DFT results

1. Na2PdTe2 (No. 36), gap: own, wavelength: 2000, thickness: 500: r²SCAN with independent particles and r²SCAN's gap, at 2000 nm refractive index at 2000 nm 3.29, birefringence at 2000 nm 1.213
2. KTlTe3 (No. 9), gap: own, wavelength: 2000, thickness: 500: r²SCAN+rVV10 with independent particles and r²SCAN+rVV10's gap, at 2000 nm refractive index at 2000 nm 3.82, birefringence at 2000 nm 0.996
3. Na2PdSe2 (No. 36), gap: own, wavelength: 2000, thickness: 500: r²SCAN with independent particles and r²SCAN's gap, at 2000 nm refractive index at 2000 nm 2.94, birefringence at 2000 nm 0.906